First-principles data

Compound & Symmetry & System & Functional & Remark & Result \\
\hline
Al & No. 225 & Si impurity on the (111) surface, Si_ad bound to the close-packed B-step with a triangular microfacet, one adatom per 8.5 Å step length, non-reconstructed (332) vicinal slab, 13.1 Å terraces & DFT-PBEsol & - & height relative to the unrelaxed step edge -0.27 angstrom; lateral position relative to the bulk-terminated step edge (lower-terrace side positive) 2.06 angstrom; closest Si-Al contact 2.52 angstrom \\
cubic SrTiO$_3$ (Pm-3m) with Sn/(Sn+Ti) = 6.25% (1.0×10²¹ cm⁻³) & - & periodic dopants in the neutral charge state, lattice vectors of the r2SCAN-relaxed undoped host, spin-orbit effects omitted & HSE06 on r2SCAN geometries & not checked against measurements; forms that distort the whole host were lower & electron–dopant coupling strength (RMS matrix element × cell volume, Δk = 0.80 Å⁻¹, 0.09 eV from the CB edge) 130 eV Å³ \\
bilayer of GaSe-type Ga2SSe (S-Ga-Ga-Se from the bottom) on ZrS2 midway between AbC AccA and AbC BaaB stacking & - & stacking listed bottom to top, anions in uppercase, layers strained to a common in-plane lattice constant & optB86b-vdW & not checked against measurements; sensitive to the choice of valence shells & energy relative to AbC AccA stacking 18.67 meV per unit cell; distance from the top atomic plane of the lower layer to the bottom atomic plane of the upper layer 3.141 angstrom \\
TS2 (aqueous Ti–O cleavage by HF$_2$⁻, Ti(OH)F$_2$-OTi(OH)$_3$ cluster model of TiO$_2$) & - & 3 further explicit waters, etchant at 1 mol/L, a path on which the metal first binds the new group; at this point: Ti-F forms & ωB97M-V/SMD//B3LYP-D4 & - & Wiberg index of the scissile Ti–O bond to the leaving group 0.81; charge of the central Ti in Knizia's intrinsic atomic orbital scheme 1.59 e; intrinsic atomic orbital (IAO) charge of the departing oxygen -0.71 e; Wiberg bond order of the Ti–F bond being formed 0.04 \\
gaseous Cr(CO)5(CNMe) & - & name: pentacarbonyl(methyl isocyanide)chromium & ωB97M-V//ωB97X-D3(BJ) & - & C 2p component of the MO hosting the attached electron after dissociation of the anion 40 %; Cr 3d component of the MO hosting the attached electron after dissociation of the anion 30 %; O 2p component of the MO hosting the attached electron after dissociation of the anion 19 %; fraction of the fragmented anion's excess-electron orbital lying outside the occupied free-atom shells 6 %; r.m.s. radius of the captured electron's orbital in the anion after dissociation 2.0 angstrom \\
an interstitial O2 molecule in amorphous In-Ga oxide (In:Ga = 1:5) & - & at a site beside a void where it rests at charge 0 as a triplet O2 molecule, with O bonded to no metal, and O bonded to no metal & HSE06 (relaxed in HSE06) & a learned potential made the glass; not checked against measurements, and a related check on crystals missed; one site in one model & correlation energy U -0.45 eV \\
amorphous InGaZnO_x (In/Ga/Zn molar ratio 1/4/1) & - & Ga atom (neighbours O at 1.94, 1.95, 1.99, 2.13 and 2.14 Å; H at 1.66 Å; nearest metal Zn at 2.63 Å; 1.66 Å from the defect) at an O vacancy holding two H (charge 0; as two H on metals; the missing O was bonded to 3 Ga and 1 Zn; nearest metals Ga at 1.7 Å, Ga at 2.0 Å, Ga at 2.4 Å, Zn at 2.7 Å and Ga at 3.5 Å) & HSE06 on r2SCAN geometries & such values missed their lab check; a learned potential made the glass & C_Q(⁷¹Ga) -18.9 MHz; quadrupolar asymmetry parameter η$_Q$ 0.46 \\
indium vacancy (V_In) in the vicinity of the Al$_2$O$_3$/In$_{0.5}$Ga$_{0.5}$As(110) interface & - & 7.0 Å into In$_{0.5}$Ga$_{0.5}$As from interface 2, lower (110) face of In$_{0.5}$Ga$_{0.5}$As against Al$_2$O$_3$, site bonded to 4 As & DFT-HSE06 & one site in one model; a metastable level; this method missed its lab check; includes rebonding & vertical charge transition level above the In$_{0.5}$Ga$_{0.5}$As VBM (charge -2 → -1) 0.07 eV; structural relaxation energy after vertical charging, q = -2 to q = -1 0.35 eV; configuration coordinate displacement ΔQ for the -1/-2 transition 19.5 amu^½ Å \\